Simulation summary

r2SCAN+U gives TiV2O6 [P42/mnm] a volume of 10.0 Å³ per atom. r2SCAN+rVV10 predicts that K2BaCdP2 [Pmc21] has a volume of 28.2 Å³ per atom. HSE06 gives CdZn4Se4S [Imm2, #44] a volume of 23.6 Å³ per atom. r2SCAN gives Ti2Ge3 [Cmce] a volume of 16.8 Å³ per atom.